DFT results

(110) face of bare copper, ordered monolayer of the carboxylic acid C13H26O2 (R-COOH → RCOO* + ½ H2, R = dodecyl), 3.72 molecules per square nanometre, with 1 in the computational cell; r2SCAN+rVV10 on rev-vdW-DF2 geometries (remark: not checked against measurements); substrate work function before coating: 4.55 eV
(111) face of bare aluminum, ordered monolayer of the carboxylic acid C8H8O2 (R-COOH → RCOO* + ½ H2, R = benzyl), 4.84 molecules per square nanometre, with 2 in the computational cell; r2SCAN+rVV10 on rev-vdW-DF2 geometries (remark: not checked against measurements); substrate work function before coating: 4.16 eV
(111) face of bare iridium, ordered monolayer of the alkyne C20H38 (R-C≡CH → RCC* + ½ H2, R = octadecyl), 5.24 molecules per square nanometre, with 1 in the computational cell; r2SCAN+rVV10 on rev-vdW-DF2 geometries (remark: not checked against measurements); substrate work function before coating: 5.64 eV
bare θ-TaN(0001), ending in Ta, ordered monolayer of the thiol C8H18S (R-SH → RS* + ½ H2, R = octyl), 5.38 molecules per square nanometre, with 2 in the computational cell; rev-vdW-DF2 (remark: not checked against measurements); substrate work function before coating: 5.29 eV
(0001) face of bare titanium, ordered monolayer of the amine C4H11N (R-NH2 → RNH2*, R = butyl), 4.49 molecules per square nanometre, with 1 in the computational cell; optB88-vdW on rev-vdW-DF2 geometries (remark: not checked against measurements; r2SCAN+rVV10's magnetism here may be an artefact; noisy by about 0.05 eV); substrate work function before coating: 4.58 eV
bare CoSi2(111), ending in a Si-Co-Si trilayer, ordered monolayer of the carboxylic acid C13H26O2 (R-COOH → RCOO* + ½ H2, R = dodecyl), 5.47 molecules per square nanometre, with 2 in the computational cell; r2SCAN+rVV10 on rev-vdW-DF2 geometries (remark: not checked against measurements); substrate work function before coating: 5.34 eV
bare (001) face of tetragonal W2N adopting the β-Mo2N structure, ordered monolayer of the amine C18H39N (R-NH2 → RNH2*, R = octadecyl), 5.46 molecules per square nanometre, with 1 in the computational cell; r2SCAN+rVV10 on rev-vdW-DF2 geometries (remark: not checked against measurements); substrate work function before coating: 3.92 eV
clean NiAl(110) surface, ordered monolayer of the thiol C6HF5S (R-SH → RS* + ½ H2, R = pentafluorophenyl), 4.33 molecules per square nanometre, with 2 in the computational cell; optB88-vdW on rev-vdW-DF2 geometries (remark: not checked against measurements; noisy by about 0.05 eV); substrate work function before coating: 4.88 eV